With DFT (PBEsol), we obtain for Li6NBr3 in Fm-3m (remark: without LO-TO splitting) a highest optical phonon frequency at Γ of 644 cm⁻¹.
Calculations on In₄Se₃S in P3m1 ((0001) in-plane biaxial strain of +2%, no out-of-plane cell relaxation) with PBE+D3(BJ) yield an E_strained − E_unstrained of 5.012 meV per atom and a mean biaxial stress (tension positive) of 1.642 GPa.